Q: What does PET-OMat-S (machine-learned potential) give for In1 La2 N1 (#194)?
A: The bulk modulus is 55 GPa.